Si vacancy with 4 added H atoms near the Si4O5N2/Si(001) interface, in the silicon, 1.0 Å away from interface 1 by r2SCAN (remark: one site in one model; this method missed its lab check) -> relaxed Si-H bond length, charge 0 1.483 Å, harmonic Si–H stretching wavenumber in charge state 0 2213 1/cm, anharmonic ν̃(Si–H) stretch, charge state 0 2148 1/cm, harmonic Si–²H stretching frequency, charge state 0 1593 1/cm, anharmonic Si-D stretch wavenumber at charge state 0 1559 1/cm